Simulation summary

r2SCAN meta-GGA predicts that a Mo$_3$Ge/O-terminated diamond(110) Schottky junction has an interface energy of -1.07 J/m².